{"formula": "Hf2Pd2SiGe3", "sg": "Amm2, No. 38", "xc": "PET-OMat-S (machine-learned potential)", "lowest zone-center optical phonon frequency (negative if imaginary) [cm-1]": 31.13}
{"formula": "InGaAlSb3", "sg": "Cm, No. 8", "xc": "r2SCAN", "formation enthalpy [eV/atom]": -0.24}
{"formula": "CrRuGa", "sg": "P3m1, No. 156", "xc": "rMGGAC", "remark": "doubtful", "DOS near EF (about ±0.2 eV) [states/eV per atom]": 0.670, "spin polarisation near the Fermi level [%]": -53.50, "maximum site-projected spin moment [μ_B]": 3.330}
{"formula": "Zr2MnCu", "sg": "Immm", "case": "+3% biaxial strain in the (001) plane, other dimensions held", "xc": "MACE-MPA-0 (machine-learned potential)", "E_strained − E_unstrained [meV/atom]": 19.48, "mean in-plane stress σ∥ (positive = tensile) [GPa]": 5.585}
{"formula": "Al4GeSb2Se", "sg": "I-42m, No. 121", "xc": "PBEsol", "elastic modulus C13 [GPa]": 41.98, "elastic modulus C33 [GPa]": 83.50, "elastic modulus C44 [GPa]": 37.52, "Poisson's ratio from the Hill-averaged bulk and shear moduli": 0.275, "longitudinal sound speed in the polycrystalline material [km/s]": 4.904, "isotropic aggregate VS [km/s]": 2.730}
{"formula": "HgMgSeTe", "sg": "P-4m2, No. 115", "xc": "PET-OMat-S (machine-learned potential)", "bulk modulus B0 [GPa]": 39}
{"formula": "MgHg2Zn3Te6", "sg": "Pmm2, No. 25", "xc": "PBEsol+D3", "average volume per atom [Å3/atom]": 30.7}
{"formula": "MgCdS2", "sg": "P3m1, No. 156", "case": "biaxially strained by +1% in the (10-10) plane", "xc": "MS1", "electron effective mass m* [mₑ]": 0.23}